Calculated properties

* hexagonal Nb₆FeGa₂ (space group No. 189): r²SCAN formation energy from the elements -0.20 eV/atom
* orthorhombic SrPdO₃ (space group No. 63): r²SCAN formation energy from the elements -1.60 eV/atom
* hexagonal YPd₆Sn₄ (space group No. 187): r²SCAN formation energy from the elements -0.63 eV/atom
* CuPaS3 (space group Cmcm): r²SCAN formation energy from the elements -1.36 eV/atom
* LaRh2Bi (space group R-3m): r²SCAN formation energy from the elements -0.57 eV/atom
* tetragonal SrPd₂Al₂ (space group No. 139): r²SCAN formation energy from the elements -0.75 eV/atom
* CuMo2O7 (space group P2/c): r²SCAN+U formation energy from the elements -1.64 eV/atom
* rhombohedral AuSc₆O₁₂ (space group No. 148): r²SCAN formation energy from the elements -2.98 eV/atom
* LiGaUBr6 (space group P-31c): r²SCAN+U formation energy from the elements -1.40 eV/atom
* FrVP2S7 (space group C2): r²SCAN+rVV10 formation energy from the elements -0.78 eV/atom
* VFe5Si2 (space group R-3m): r²SCAN formation energy from the elements -0.26 eV/atom
* tetragonal Sc₃Ag₂Ga (space group No. 123): r²SCAN formation energy from the elements -0.41 eV/atom